monoclinic CaCoGa4 (space group P21/m), nickel atom occupying a cobalt lattice site (Ni_Co), 1-in-4 replacement by GAM (remark: doubtful: it includes the strain energy of another functional's geometry) -> substitution energy -0.71 eV
orthorhombic CdZnGeO4 (space group Imma), indium atom occupying a zinc lattice site (In_Zn), 1-in-4 replacement by LDA (remark: doubtful: it includes the strain energy of another functional's geometry) -> substitution energy 0.55 eV
tetragonal CoSn2 (space group I4/mcm), tantalum atom occupying a tin lattice site (Ta_Sn), 1-in-16 replacement by r2SCAN+SOC -> substitution energy 0.14 eV
Li2CoSnS4 (space group Pc), Ni substituting for Li (site 2 of 2), 1 in 8 by r2SCAN+rVV10 -> substitution energy 2.31 eV
Ni2GeO4 (space group Fd-3m), Rh substituting for Ge, 1 in 4 by PBEsol (remark: doubtful) -> substitution energy 3.61 eV
eta2-AlCu, indium atom occupying a copper lattice site (In_Cu) (site 3 of 3), 1-in-15 replacement by HSE06 -> substitution energy 2.05 eV
tetragonal LaAl3Si (space group I4mm), indium atom occupying an aluminum lattice site (In_Al) (5-fold site), 1-in-15 replacement by r2SCAN -> substitution energy 0.31 eV
triclinic InHS (space group P-1), antimony atom occupying a sulfur lattice site (Sb_S), 1-in-8 replacement by TM (remark: doubtful: it includes the strain energy of another functional's geometry) -> substitution energy 2.58 eV
V3MnIr4 (space group Cmmm), Cu substituting for Ir (site 2 of 2), 1 in 16 by PET-OMat-S (machine-learned potential) -> substitution energy 1.22 eV
trigonal Ca3PdAl3Ge2 (space group P31m), arsenic atom occupying a germanium lattice site (As_Ge), 1-in-6 replacement by r2SCAN -> substitution energy -1.16 eV
orthorhombic NaC (space group Immm), magnesium atom occupying a sodium lattice site (Mg_Na), 1-in-16 replacement by PBEsol -> substitution energy 0.86 eV
trigonal Ba3ScSn2O9 (space group P-3m1), fluorine atom occupying an oxygen lattice site (F_O) (next to 2 Sn), 1-in-18 replacement by HSE06 -> substitution energy -3.87 eV
Sr5Zn6 (space group C2/m), Li substituting for Zn (site 3 of 3), 1 in 18 by N12 (remark: doubtful: it includes the strain energy of another functional's geometry) -> substitution energy 0.38 eV
stannite Cu2HgSiTe4 (space group I-42m), Ag substituting for Si, 1 in 5 by TM (remark: doubtful: it includes the strain energy of another functional's geometry) -> substitution energy 0.97 eV
tetragonal AuCu4Zn4 (space group I4/mmm), indium atom occupying a zinc lattice site (In_Zn), 1-in-12 replacement by SevenNet-0 (machine-learned potential) -> substitution energy 0.47 eV
orthorhombic K2CoS2 (space group Ibam), strontium atom occupying a potassium lattice site (Sr_K), 1-in-12 replacement by HSE06 (remark: not the ground state) -> substitution energy -0.69 eV
NaCl-type PuBi, yttrium atom occupying a plutonium lattice site (Y_Pu), 1-in-16 replacement by r2SCAN (remark: doubtful: it includes the strain energy of another functional's geometry) -> substitution energy -1.75 eV
rhombohedral Li2TiTeO6 (space group R3), cadmium atom occupying a lithium lattice site (Cd_Li) (3-fold site), 1-in-8 replacement by r2SCAN+rVV10 -> substitution energy 3.16 eV
tetragonal MgLa2Cu4Si3 (space group P-4m2), indium atom occupying a magnesium lattice site (In_Mg), 1-in-4 replacement by HSE06 -> substitution energy -0.34 eV
NaCl-type InP, tantalum atom occupying an indium lattice site (Ta_In), 1-in-16 replacement by r2SCAN -> substitution energy -0.77 eV
Li8N2Te (space group I41md), As substituting for N, 1 in 8 by HSE06 -> substitution energy -0.39 eV
LiLuPdGe (space group F-43m), Zr substituting for Lu, 1 in 8 by PBEsol (remark: doubtful) -> substitution energy 0.73 eV
monoclinic ordered Hg0.5Zn0.5Se0.25Te0.75 (space group Pm), iodine atom occupying a selenium lattice site (I_Se) (site 1 of 2), 1-in-4 replacement by TM (remark: doubtful: it includes the strain energy of another functional's geometry) -> substitution energy 0.54 eV
D019 YAl3, silicon atom occupying an aluminum lattice site (Si_Al), 1-in-18 replacement by rev-vdW-DF2 (remark: doubtful: it includes the strain energy of another functional's geometry) -> substitution energy -0.03 eV
tetragonal MnAgIn2Te4 (space group I-42m), rhenium atom occupying a manganese lattice site (Re_Mn), 1-in-4 replacement by optPBE-vdW (remark: doubtful: it includes the strain energy of another functional's geometry) -> substitution energy 2.68 eV
trigonal TaSi2 (space group P3212), lithium atom occupying a tantalum lattice site (Li_Ta), 1-in-9 replacement by PBEsol -> substitution energy 2.25 eV
hexagonal TiIrGe (space group P63/mmc), tantalum atom occupying a titanium lattice site (Ta_Ti), 1-in-12 replacement by HSE06 (remark: doubtful: it includes the strain energy of another functional's geometry) -> substitution energy 0.85 eV
rhombohedral ordered Hf0.375Zr0.5Ti0.125N (space group R-3m), chlorine atom occupying a nitrogen lattice site (Cl_N) (next to 3 Hf and 3 Zr), 1-in-16 replacement by SevenNet-l3i5 (machine-learned potential) -> substitution energy 3.40 eV
tetragonal PtRh2S4 (space group I41/amd), arsenic atom occupying a sulfur lattice site (As_S), 1-in-16 replacement by SevenNet-l3i5 (machine-learned potential) (remark: doubtful) -> substitution energy 0.23 eV
triclinic TiMo3Se3Te5 (space group P1), antimony atom occupying a selenium lattice site (Sb_Se) (next to 1 Mo and 2 Ti), 1-in-6 replacement by rVV10 (remark: doubtful: it relaxed to a cell whose proportions differ from the given one's by over 8%) -> substitution energy 1.99 eV
ZrTa4 (space group I4/m), Sc substituting for Ta, 1 in 20 by r2SCAN -> substitution energy 0.51 eV
orthorhombic Si5C (space group Cmc21), germanium atom occupying a carbon lattice site (Ge_C), 1-in-6 replacement by OFR2 (remark: doubtful: it includes the strain energy of another functional's geometry) -> substitution energy -1.11 eV